formula & symmetry & theory & remark & E_f [eV atom⁻¹] & experiment \\
\hline
ZrSiC2 & R3m & LDA & doubtful: it includes the strain energy of another functional's geometry & 0.04 & - \\
IrO2 & P42/mnm & LDA & - & -1.27 & formation enthalpy -57.4 kcal/mol (298 K) \\
TiMoC & No. 156 & PBE & - & -0.49 & - \\
scheelite-type barium tungsten oxide & - & LAK & doubtful: it includes the strain energy of another functional's geometry & -2.97 & formation enthalpy -402 kcal/mol (298 K) \\
AgCu2Sn & No. 187 & PET-OMat-S (machine-learned potential) & - & 0.16 & - \\
ZrS & P4/nmm & PBEsol & - & -1.63 & - \\
TiTaWAl5 & No. 123 & PBEsol & - & -0.22 & - \\
TiTaCu2 & No. 225 & r²SCAN & - & 0.09 & - \\
B2AsN & No. 115 & PET-MAD-S 1.6 (machine-learned potential) & - & 0.07 & - \\
CdMgSSe & No. 156 & PBEsol & - & -0.93 & - \\
NbP2 (niobium diphosphide) & No. 12 & PBEsol & - & -0.80 & - \\
HfSiC2 & No. 156 & MACE-MPA-0 (machine-learned potential) & doubtful: it relaxed to a cell whose proportions differ from the given one's by over 8% & -0.08 & - \\
TaMo3N4 & No. 187 & r²SCAN & - & -0.70 & - \\
Ga3Ni2 & No. 164 & PBE & - & -0.41 & - \\
Au2InSn & No. 187 & MACE-MPA-0 (machine-learned potential) & - & -0.20 & - \\
Na4H3Cl & No. 221 & PBEsol & - & -0.55 & - \\